Calculated properties

HSE06-D3(BJ)//r²SCAN+rVV10 run on silanol-terminated SiO₂(101) in the α-cristobalite structure, α_OH = 4.9 OH/nm² (single silanols only), reaction O-Ni(acac)* + H2S → O-Ni(SH)* + Hacac (co-reactant's ligand exchange; following O-H* + Ni(acac)2 → O-Ni(acac)* + Hacac; the grafted Ni is bonded to one O and one OH of the surface), periodic surface cell, 1.63 nm² (remark: not checked against measurements) finished: adsorption energy before reaction, E(adsorbed) − E(separated) = -0.53 eV, reaction energy from separated reactants to separated products = 0.80 eV, reaction energy ΔE, separated reactants → separated products, at the most favorable site found = 0.70 eV, energy of reaction from isolated reactants to adsorbed products, before any product desorbs = -0.29 eV, desorption energy of the volatile product = 1.09 eV
rev-vdW-DF2//r²SCAN+rVV10 run on bare amorphous InGaZnO4, reaction SiH(NMe2)3 → SiH(NMe2)2* + NMe2* (dissociative adsorption), 1.16 nm² cell (remark: not checked against measurements; includes a rearrangement of the surface; one patch of a glass that a learned potential made) finished: E(pre-reaction complex) − E(surface) − E(gas-phase reactant) = -2.42 eV
HSE06-D3(BJ)//r²SCAN+rVV10 run on clean GaAs(111)A-(2×2) surface, reaction AsH3(g) → AsH2* + H* (dissociative adsorption; AsH2 goes to the Ga atom and H to the As atom) at two bonded surface atoms (bare Ga and bare As), periodic surface cell, 1.66 nm² (remark: not checked against measurements) finished: adsorption energy before reaction, E(adsorbed) − E(separated) = -0.55 eV, reaction energy from separated reactants to product = -0.63 eV
RPBE//r²SCAN+rVV10 run on (2×1)-reconstructed Si(100) surface with each dimer atom capped by a single Cl, etch step (*Si)2(*SiCl)SiCl + Cl2(g) → (*Si)2SiCl2 + *SiCl2 (Cl2 breaking the Si-Si dimer bond; biaxially strained by -2%), supercell cross-section 1.14 nm² (remark: not checked against measurements) finished: E_ads = E(surface + reactant) − E(surface) − E(reactant) = 0.11 eV, product energy relative to the separated reactants = 0.40 eV
RPBE//r²SCAN+rVV10 run on Ge(100)-2×1 with both atoms of every dimer capped by a single H, reaction Ge-H* + SiH3(NiPr2) → Ge-NiPr2* + SiH4 (ligand's swap with surface hydrogen), periodic surface cell, 1.28 nm² (remark: not checked against measurements) finished: adsorption energy before reaction, E(adsorbed) − E(separated) = 0.44 eV, reaction energy from separated reactants to separated products = 1.20 eV, reaction energy ΔE, separated reactants → separated products, at the most favorable site found = 0.86 eV, energy of reaction from isolated reactants to adsorbed products, before any product desorbs = 1.42 eV, desorption energy of the volatile product = -0.22 eV
HSE06-D3(BJ)//r²SCAN+rVV10 run on CuCl(110) surface, ligand transfer Cl* + Hhfac → hfac* + HCl, which hands hfac to a top Cu atom (originally bonded to 3 Cl), 1.60 nm^2 surface supercell (remark: not checked against measurements; the whole slab distorted, so it may not be the real surface) finished: E_ads of the reactant prior to reaction (more negative = stronger binding) = -0.70 eV, ΔE_rxn (separated reactants → separated products, lowest-energy surface configuration found) = 1.02 eV
HSE06-D3(BJ)//r²SCAN+rVV10 with a CCSD(T) cluster correction run on (0001)-oriented β-Si₃N₄ covered by NH₂ and NH species at respective areal densities of 6.0 and 6.0 per nm², etch step (*N)2(*NH)SiH + HF(g) → (*N)2(*NH)SiF + H2(g) (HF replacing H), supercell cross-section 1.50 nm² (remark: not checked against measurements) finished: E_ads = E(surface + reactant) − E(surface) − E(reactant) = -0.72 eV
RPBE//r²SCAN+rVV10 run on fluorine-passivated β-Ga₂O₃(010) with 11.6 fluorine atoms per nm², ligand transfer F* + Si(CH3)3(NMe2) → NMe2* + SiF(CH3)3, which hands NMe2 to a top Ga atom (originally bonded to 3 F and 2 O), 1.37 nm^2 surface supercell (remark: not checked against measurements; the surface is metastable, as it has a lower form) finished: E_ads of the reactant prior to reaction (more negative = stronger binding) = -0.05 eV, reaction energy from the separated reactants to the separated products = -1.12 eV, energy of reaction from the isolated reactants to the adsorbed products, without desorption = 0.39 eV
r²SCAN+rVV10 run on bare (110)-oriented InAs substrate, etch step HCl(g) → Cl (on 1 In) + H (on 1 As) (HCl splitting its H-Cl bond, starting over In and As), supercell cross-section 1.57 nm² (remark: not checked against measurements) finished: E_ads = E(surface + reactant) − E(surface) − E(reactant) = -0.57 eV, product energy relative to the separated reactants = -1.03 eV, energy of the same dissociation from the separated reactants to its lowest product found, which may be bonded otherwise than in the equation = -1.21 eV
HSE06-D3(BJ)//r²SCAN+rVV10 run on hydroxylated m-ZrO₂(-111) slab carrying 4.5 bridging OH groups per square nanometre, reaction O-Zr(OtBu)3* + H2O → O-Zr(OH)(OtBu)2* + tBuOH (co-reactant's ligand exchange; following O-H* + Zr(OtBu)4 → O-Zr(OtBu)3* + tBuOH; the grafted Zr is bonded to two O of the surface), slab area 1.33 nm² per cell (remark: not checked against measurements) finished: E(pre-reaction complex) − E(surface) − E(gas-phase reactant) = -1.17 eV, reaction energy from separated reactants to separated products = -0.07 eV, E(adsorbed products before desorption) − E(separated reactants) = -0.54 eV, energy of desorption of the volatile reaction product = 0.47 eV
r²SCAN+rVV10 run on monoclinic HfO₂(-111) hydroxylated to 2.3 terminal OH/nm² and 2.3 bridging OH/nm², reaction O-SiH3* + H2O → O-SiH2(OH)* + H2 (co-reactant's ligand exchange; following O-H* + SiH3(NiPr2) → O-SiH3* + HNiPr2; the grafted Si is bonded to two O of the surface), slab area 1.31 nm² per cell (remark: not checked against measurements) finished: E(pre-reaction complex) − E(surface) − E(gas-phase reactant) = -1.43 eV, reaction energy from separated reactants to separated products = -1.73 eV
RPBE//r²SCAN+rVV10 run on C(100)-(2×1):H diamond, singly H-terminated dimer atoms, etch step (*C)2(*CH)CH + I(g) → (*C)2(*CH)C• + HI(g) (I• taking H), 1.01 nm^2 surface supercell (remark: not checked against measurements; the gas has taken charge in one state, which semilocal DFT tends to put too low; without the halogen atom's spin-orbit coupling) finished: E_ads of the reactant prior to reaction (more negative = stronger binding) = -0.30 eV